Computed values

- IrNiCu2 (P4mm), (110) surface, 7.4 Å film: DFT-HSE06 (remark: doubtful: it includes the strain energy of another functional's geometry) surface energy σ 2.02 J/m2
- orthorhombic magnesium tetraboride (001) surface (Pnma), 3.7 Å slab: PET-MAD-S 1.6 (machine-learned potential) surface energy σ 2.20 J/m2
- tetragonal CeCoSb2 (100) surface (P4/nmm), 4.3 Å slab: DFT-PBEsol surface energy σ 0.86 J/m2
- RhCu4Al5 (P4/m), (110) surface, 9.3 Å film: vdW-DF-C09 (remark: doubtful: it includes the strain energy of another functional's geometry) surface energy σ 2.03 J/m2